DFT results

According to DFT-r2SCAN, Mo2CrB2 (P4/mbm, #127) has a Cr quadrupolar coupling constant C_Q (absolute value) of 13.2 MHz, a highest NQR transition frequency for Cr of 6.61 MHz, an electric field gradient (EFG) V_zz at boron nuclei of 0.16 ×10²¹ V/m², a quadrupole asymmetry parameter for boron of 0.25, a B quadrupolar coupling constant C_Q (absolute value) of 0.154 MHz and a highest NQR transition frequency for B of 0.078 MHz.

According to r²SCAN+rVV10, La6Ir2Te3Se (C2/m) has an average partial charge on lanthanum by Bader partitioning of 1.54 e, an average partial charge on iridium by Bader partitioning of -1.99 e, an average partial charge on tellurium by Bader partitioning of -1.29 e and an average partial charge on selenium by Bader partitioning of -1.39 e.